DFT results

Formula & Symmetry & System & Method & Result \\
\hline
Mg2SiO4 & Fd-3m & bands: hse06, direction: fastest, kelvin: 300, field: 100, length: 50 & ensemble Monte Carlo (on r²SCAN's valleys corrected by HSE06) & maximum electron drift velocity 2.41 10⁷ cm/s; field strength at which the electron drift velocity rises to 90% of its maximum 730 kV/cm; electric field at peak electron drift velocity 1000 kV/cm; drop in electron drift velocity from its peak to its value at twice the peak field 27 %; electron drift velocity at 100 kV/cm 1.05 10⁷ cm/s; ensemble-averaged electron energy at a field strength of 100 kV/cm 0.054 eV \\
barium manganese arsenide & No. 139 & - & r2SCAN meta-GGA & atomic volume 23.4 A^3/atom \\
Ca2Y & I4/mmm & - & DFT (PBEsol) & maximum atomic magnetic moment μ$_{max}$ 0.38 μ_B; μ_0M_s 0.10 T; unsigned degree of spin polarisation at E$_F$ 33 %; energy by which FM order is favored over the best competing order 9 meV per magnetic atom \\
Pd$_2$BeS$_3$ & No. 115 & - & r2SCAN meta-GGA & formation energy -0.71 eV/atom \\